Simulation summary

ordered Ta$_{1.5}$Nb$_{1.5}$W [Pmmm] by DFT-LDA → heat of formation -0.03 eV atom⁻¹
Ti3CN2 [P-3m1] by DFT (r2SCAN) → heat of formation -1.67 eV atom⁻¹
ScCrFeCoO$_6$ [R3] by DFT (PBEsol) → heat of formation -1.91 eV atom⁻¹
ordered SnS$_{1.25}$Se$_{0.75}$ [Pm] by PBE+D3(BJ)+SOC (remark: doubtful: it includes the strain energy of another functional's geometry) → heat of formation -0.47 eV atom⁻¹
TaNb$_2$AsP$_2$ [Cm] by DFT (r2SCAN) (remark: doubtful: it includes the strain energy of another functional's geometry) → heat of formation -0.95 eV atom⁻¹
MgCdCu$_2$O$_4$ [Pm] by DFT (PBE) (remark: doubtful: it includes the strain energy of another functional's geometry) → heat of formation -1.12 eV atom⁻¹
Sr4H7F [P-43m] by PET-MAD-S 1.6 (machine-learned potential) → heat of formation -1.10 eV atom⁻¹
LaLu$_5$Al$_2$O$_{12}$ [Cm] by DFT (PBE) (remark: doubtful: it includes the strain energy of another functional's geometry) → heat of formation -3.32 eV atom⁻¹
NbCo$_2$Al [P4/mmm] by DFT (PBEsol) (remark: doubtful: it includes the strain energy of another functional's geometry) → heat of formation -0.34 eV atom⁻¹
ordered GeSe$_{0.25}$S$_{0.75}$ [R3m] by rev-vdW-DF2 → heat of formation -0.33 eV atom⁻¹
Ga$_3$As$_2$Sb [Imm2] by DFT (PBEsol) → heat of formation -0.23 eV atom⁻¹
InAlO3 [C2/m] by PBE+D3(BJ) (remark: doubtful: it includes the strain energy of another functional's geometry) → heat of formation -2.33 eV atom⁻¹
In8TeSeS6 [Cm, #8] by PET-OMAD-S (machine-learned potential) (remark: doubtful: it relaxed to a cell whose proportions differ from the given one's by over 8%) → heat of formation -0.48 eV atom⁻¹
Al2In2GaAs2Sb3 [Pm] by DFT (r2SCAN) → heat of formation -0.31 eV atom⁻¹
BiSb$_3$Se$_6$ [R3m] by PBE+D3(BJ) → heat of formation -0.30 eV atom⁻¹
Sr$_2$TiRuO$_6$ [P4/mmm] by DFT (PBE) → heat of formation -2.49 eV atom⁻¹